Simulation summary

When the (101) surface of Sc2Rh4Pt2B (I4/mmm) (18.4 Å film) is calculated with r2SCAN+SOC, the E_vac − E_F is 4.86 eV.
We ran MGGAC on the (101) surface of CaNi4Si2 (I4/mcm) (7.6 Å film) and found that its E_vac − E_F is 3.81 eV.
When a (11-20) slab of Al3Pd4Ti (R-3m) (8.7 Å thick film) is calculated with PBEsol, the E_vac − E_F is 4.61 eV.
When a (110) slab of AsNi3S (Pmc21) (9.5 Å thick film) is calculated with MS-PBEl, the E_vac − E_F is 4.74 eV.
We ran r²SCAN on a (101)-oriented slab of Au2NiZn3 (thickness t ≈ 9 Å (ordered-cell indices)) and found that its E_vac − E_F is 4.33 eV.
When the (101) surface of BaMgAu (P4/nmm) (11.9 Å film) is calculated with r²SCAN, the E_vac − E_F is 3.31 eV.
We ran PBEsol on a (11-20) slab of Au2CaGa2Sr (P-3m1) (9.1 Å thick film) and found that its E_vac − E_F is 3.39 eV.
We ran r²SCAN on a (10-10) slab of IrPd2Te6 (P-31m) (18.5 Å thick film) and found that its E_vac − E_F is 4.79 eV.
We ran PBEsol on the (100) surface of Mg6AgAl (I4/mmm) (11.2 Å film) and found that its E_vac − E_F is 3.74 eV.
We ran SOGGA on a (10-10) slab of Pd6SnTe2 (P-62m) (19.3 Å thick film) and found that its E_vac − E_F is 4.56 eV.
We ran r²SCAN on the (100) surface of BaSr2Pd2 (Cmc21) (4.5 Å film) and found that its E_vac − E_F is 2.05 eV.
We ran r2SCAN+SOC on the (100) surface of AuAl (P4/nmm) (10.6 Å film) and found that its E_vac − E_F is 4.59 eV.